DFT results

[harmonic transition-state theory on optB88-vdW//rev-vdW-DF2] the reaction Mo((CH3)3CN)2(N(CH3)2)2* → Mo((CH3)3CN)(N(CH3)2)2* + (CH3)3CN* on Mo(321) precovered with 5.4 Al per nm², 1.67 nm² cell (remark: the same calculation in rev-vdW-DF2 missed its lab check on clean surfaces' barriers; may be too fast, as any rise to the separated fragments isn't counted): log10 of the forward rate constant in s⁻¹ (200 °C) = 13.0, log10 of the forward rate constant in s⁻¹ (300 °C) = 13.1, log10 of the forward rate constant in s⁻¹ (400 °C) = 13.1, log10 of the reaction probability per collision from the gas (300 °C) = 0.0
[rev-vdW-DF2] a single Pt adatom on bare monoclinic HfO2(-111) (remark: the same calculation in r2SCAN+rVV10 missed its lab check on barriers; the adatom is metastable, as it's lower once it enters or rearranges the surface): hopping diffusion barrier in the easiest direction = 0.738 eV
[r2SCAN ΔSCF] orthorhombic Hf0.5Zr0.5O2 between TiN(111) electrodes, O atom (bonded to 3 Ti at 2.06 to 2.54 Å and 2 Hf at 2.17 to 2.27 Å; 2.6 Å from the defect's centre; 1.5 Å outside the electrode's outer plane that the polarization points away from) at interstitial H (1.8 Å into the orthorhombic Hf0.5Zr0.5O2 from the electrode's outer plane that the polarization points away from) in a stack (remark: atoms' shifts narrowly missed their lab check; one small model of the interface; the stack's own moments are left out): core-level O 1s binding-energy shift (relative to the same atom without the defect) = -0.15 eV
[HSE06 on r2SCAN geometries] a-In-Ga-O (cation ratio In:Ga = 1:1), H atom (of a hydroxyl; nearest O at 1.020 and 1.54 Å; its O has In at 2.14 Å (which has 5 O), In at 2.19 Å (5 O), In at 2.34 Å (5 O)) at interstitial H (charge -1; as a hydroxyl; nearest metals Ga at 2.5 Å, In at 2.5 Å, In at 2.7 Å, In at 2.7 Å and In at 2.8 Å) (remark: such values missed their lab check, which had only other elements; a learned potential made the glass; it may ionize in a larger cell; metals trap two of the electrons, and in HSE06 such forms are almost never as stable as charge +1; includes a lasting rearrangement of the glass): quadrupole coupling C_Q of ²H = 0.146 MHz, field-gradient asymmetry η = 0.06
[r2SCAN on HSE06 geometries] aluminum nitride, substitutional O on the N site complexed with substitutional Ti on the Al site, charge +1, spin 1/2, about Cs symmetry, nucleus: Al with 4 N at 1.87 to 1.91 Å, 2.98 Å from the atom with the most spin, mean of 2 alike (remark: the isotropic part lacks core polarization): isotropic ²⁷Al hyperfine coupling a = 3.70 MHz, axial ²⁷Al hyperfine coupling b (A∥ = a + 2b) = 0.67 MHz
[HSE06] HZO (Pc), substitutional Al on the Hf site complexed with substitutional Ti on the Hf site, polar orthorhombic phase, Hf and Zr in alternate (001) planes, charge -2, spin 1/2, about C1 symmetry, nucleus: O with 1 Ti at 2.07 Å, 1 Zr at 2.10 Å and 1 Hf at 2.13 Å, 2.07 Å from the atom with the most spin: isotropic ¹⁷O hyperfine coupling a = 4.03 MHz, axial ¹⁷O hyperfine coupling b (A∥ = a + 2b) = -2.12 MHz, quadrupole coupling eQVzz/h of ¹⁷O = 1.86 MHz, field-gradient asymmetry η = 0.25, net spin on the atom (in its Voronoi cell) = 0.017 electrons, net s spin on the atom (in its PAW sphere) = -0.001 electrons
[optB88-vdW//rev-vdW-DF2] reaction Ni(EtCp)2* → Ni(EtCp)* + (EtCp)* on Al/Ni-terminated NiAl(110) precovered with 2.4 (EtCp) per nm², surface cell area 1.64 nm² (remark: the same calculation in rev-vdW-DF2 missed its lab check on clean surfaces' barriers; the layer rearranges into a higher form than its reference, and a lower one may exist; the search may have missed a lower arrangement of the layer; DFT didn't follow the whole path; the saddle is mainly another motion than the bond's breaking): activation barrier from the adsorbed reactant = 2.43 eV, energy of the transition state relative to the gas-phase reactant = 1.23 eV
[HSE06] CaF2 (Fm-3m), interstitial Br, in the lowest form on its migration path (remark: not checked against measurements): lowest principal value of the elastic dipole (positive if it expands the crystal) (charge -1, Fermi level at the valence band top) = 16.8 eV, middle principal value of the elastic dipole (positive if it expands the crystal) (charge -1, Fermi level at the valence band top) = 19.0 eV, highest principal value of the elastic dipole (positive if it expands the crystal) (charge -1, Fermi level at the valence band top) = 27.3 eV
[r2SCAN with HSE06 band edges] rhombohedral yttrium oxyfluoride, Au interstitial, μ_i = μ_i(pure element) for every species (remark: a lower state may be missing; not checked against measurements): formation energy with Fermi level in mid gap = 5.44 eV, most stable charge with Fermi level in mid gap = 1 e
[HSE06] cubic Y2O3 (Ia-3), Al on Y's site next to a vacancy of O, charge -1, spin 1/2, on the Y site with 6 O at a mean 2.28 Å, about C1 symmetry, nucleus: O with 1 Al at 1.80 Å and 3 Y at 2.30 to 2.39 Å, 4.39 Å from the atom with the most spin: isotropic ¹⁷O hyperfine coupling a = -14.3 MHz, axial ¹⁷O hyperfine coupling b (A∥ = a + 2b) = -3.94 MHz, net spin on the atom (in its Voronoi cell) = 0.025 electrons, net s spin on the atom (in its PAW sphere) = 0.002 electrons, net p spin on the atom (in its PAW sphere) = 0.013 electrons
[r2SCAN on HSE06 geometries] diamond cubic Si (Fd-3m), Au on Si's site next to interstitial Li, charge 0, spin 1, about C3v symmetry, nucleus: Si with 4 Si at 2.33 to 2.35 Å, 6.11 Å from the atom with the most spin, mean of 3 alike (remark: the ground state is unsure): net spin on the atom (in its Voronoi cell) = 0.023 electrons
[PBEsol ΔSCF on r2SCAN+rVV10 geometries] clean (110)-oriented RuAl surface, C atom (bonded to H and 2 C, and to Ru of the surface; one of 4 alike) of intact adsorbed phenol, adsorption density 1.00 nm⁻² (remark: not checked against measurements): core-level C 1s binding-energy shift (relative to C bonded to H and 2 C in gaseous phenol, a weighted mean over 5 such atoms, after adding the adsorbate-free surface's work function) = -1.15 eV